DFT results

With HSE06, we obtain for AlNb2Mo3 (P2/m) a density of states within about 0.4 eV of the Fermi level of 0.617 states/eV per atom. With LDA, we obtain for NbV₅In₂ (I4/mmm, #139) a density of states within about 0.4 eV of the Fermi level of 0.799 states/eV per atom and an energy of mixing from Nb3In and V3In in the P4/mmm structure of 33.85 meV/atom. With LDA, we obtain for AlPt (P4/mmm, #123) a density of states within about 0.4 eV of the Fermi level of 0.343 states/eV per atom. With vdW-DF-cx, we obtain for Ca₂RuZn₃ (R3̄m, #166) a density of states within about 0.4 eV of the Fermi level of 0.507 states/eV per atom. With rev-vdW-DF2, we obtain for AlIn₃ (P6₃/mmc, #194) a density of states within about 0.4 eV of the Fermi level of 0.464 states/eV per atom. Calculations on Rb₂KWS₄ (I4̄2m, #121) with PBEsol yield a density of states within about 0.4 eV of the Fermi level of 0.536 states/eV per atom and a highest zone-centre vibration of the computed cell of 426.7 cm⁻¹. Calculations on Sc6NiRu2Ir3 (C2/m) (+2% uniaxial strain along [010]) with r2SCAN yield a density of states within about 0.4 eV of the Fermi level of 0.334 states/eV per atom, an energy relative to the unstrained cell of 4.334 meV/atom and a uniaxial stress, positive in tension of 4.169 GPa. Calculations on PtGa₂S₄ (C2/m, #12) with LDA yield a density of states within about 0.4 eV of the Fermi level of 0.452 states/eV per atom. Calculations on NbRu2Fe (I4/mmm) with r2SCAN (remark: doubtful: the average over energy may be far from the value at the Fermi level itself, and can even change the other way) yield a density of states within about 0.4 eV of the Fermi level of 0.413 states/eV per atom. With PBEsol, we obtain for Co₂AlSi₃ (Pn3̄m, #224) a density of states within about 0.4 eV of the Fermi level of 0.516 states/eV per atom, a shear modulus (Hill average) of 69.08 GPa, a Young's modulus (Hill average) of 183.1 GPa, a highest zone-centre vibration of the computed cell of 396.1 cm⁻¹, an energy of mixing from CoSi2 and CoAl2 in the Fm-3m structure of -19.71 meV/atom and a Poisson's ratio (Hill average) of 0.325. Calculations on Hf₄ZrTiSn₂ (I4/mmm, #139) with GAM yield a density of states within about 0.4 eV of the Fermi level of 1.189 states/eV per atom and an energy of mixing from Zr5TiSn2 and Hf5TiSn2 in the I4/mmm structure of 3.642 meV/atom. Calculations on CdMgSn (P4/nmm, #129) with HSE06 yield a density of states within about 0.4 eV of the Fermi level of 0.325 states/eV per atom. With r2SCAN+rVV10, we obtain for Ta₂NbC₃ (Amm2, #38) a density of states within about 0.4 eV of the Fermi level of 0.717 states/eV per atom. Calculations on Cu₁₀InSn (C2/m, #12) (-2.4% biaxial strain in the (010) plane) with LDA (remark: doubtful) yield a density of states within about 0.4 eV of the Fermi level of 0.270 states/eV per atom. With revTPSS, we obtain for Sr₂Pt₃Zn (R3̄m, #166) a density of states within about 0.4 eV of the Fermi level of 0.347 states/eV per atom. Calculations on TaVIr₂O₈ (Immm, #71) (+1% biaxial strain in the (001) plane, other dimensions held) with r2SCAN+rVV10 yield a density of states within about 0.4 eV of the Fermi level of 0.310 states/eV per atom, a spin polarisation near the Fermi level of 29.94 % and a largest spin moment on one atom of 1.129 μB. Calculations on CuC₂As₃ (Cmcm, #63) with TASK yield a density of states within about 0.4 eV of the Fermi level of 0.310 states/eV per atom. With WC, we obtain for W₂Mo₂Ge₃Si₅ (P4mm, #99) a density of states within about 0.4 eV of the Fermi level of 0.171 states/eV per atom. Calculations on Sn₃Si₂Ge₄C₃ (Cm, #8) with HSE03 yield a density of states within about 0.4 eV of the Fermi level of 0.031 states/eV per atom and an energy of mixing from SnGe2C and SnSi2C in the R3m structure of -35.30 meV/atom. With rVV10, we obtain for Ti2Mo2S5Te3 (P3m1) (+0.75% uniaxial strain along [1-100]) a density of states within about 0.4 eV of the Fermi level of 0.508 states/eV per atom, an energy relative to the unstrained cell of 0.255 meV/atom and a uniaxial stress, positive in tension of 0.526 GPa. With OFR2, we obtain for La4SnSe3 (I4/mmm) a density of states within about 0.4 eV of the Fermi level of 0.457 states/eV per atom. Calculations on In2B5Sb7 (R3m) with MGGAC yield a density of states within about 0.4 eV of the Fermi level of 0.194 states/eV per atom. Calculations on Ti₆Mo₂CuNi₃ (I4mm, #107) with HSEsol yield a density of states within about 0.4 eV of the Fermi level of 0.743 states/eV per atom. With r2SCAN, we obtain for V10InGa (C2/m) (+1% biaxial strain in the (100) plane) a density of states within about 0.4 eV of the Fermi level of 0.938 states/eV per atom, an energy relative to the unstrained cell of 2.717 meV/atom and a mean in-plane stress, positive in tension of 2.910 GPa. Calculations on Ni₃PtAl₈ (Pm3̄m, #221) with HISS yield a density of states within about 0.4 eV of the Fermi level of 0.328 states/eV per atom and an energy of mixing from PtAl2 and NiAl2 in the Fm-3m structure of 4.417 meV/atom. With LDA, we obtain for Ba₃Tl₂O₆ (I4/mmm, #139) a density of states within about 0.4 eV of the Fermi level of 0.084 states/eV per atom. Calculations on LaYSbSe (P2/m, #10) with MS-PBEl yield a density of states within about 0.4 eV of the Fermi level of 0.413 states/eV per atom and an energy of mixing from La2SbSe and Y2SbSe in the R-3m structure of 29.59 meV/atom. With rev-vdW-DF2, we obtain for Mg₃ZnZr₄Bi₄ (I4mm, #107) a density of states within about 0.4 eV of the Fermi level of 0.459 states/eV per atom. Calculations on BaSrFe₂O₆ (Fm3̄m, #225) with rSCAN yield a density of states within about 0.4 eV of the Fermi level of 0.162 states/eV per atom, a spin polarisation near the Fermi level of 21.63 % and a largest spin moment on one atom of 3.421 μB. Calculations on La4RuIrAg2 (Pm) with r2SCAN+rVV10 yield a density of states within about 0.4 eV of the Fermi level of 0.634 states/eV per atom. Calculations on VNi2Pd (P4/mmm) with r2SCAN (remark: doubtful) yield a density of states within about 0.4 eV of the Fermi level of 0.947 states/eV per atom and an energy of mixing from VPd3 and VNi3 in the Pm-3m structure of 48.45 meV/atom. With HSEsol, we obtain for Y₃Ga₅O₄ (C2, #5) a density of states within about 0.4 eV of the Fermi level of 0.224 states/eV per atom.